Computed values

[DFT (r2SCAN)] Zr5Ru3 in P4/mmm, tetragonal: volume per atom = 18.6 Å³ per atom
[DFT (r2SCAN)] TaFe2Zn in Fm-3m, cubic: mean Bader basin volume V_Bader of Ta = 15.0 Å3, mean Bader basin volume V_Bader of Fe = 13.1 Å3, mean Bader basin volume V_Bader of Zn = 12.5 Å3